DFT results

V3N2 (space group No. 167) by r2SCAN -> compression modulus 300 GPa
KAgSe (space group No. 129) by r2SCAN -> compression modulus 31 GPa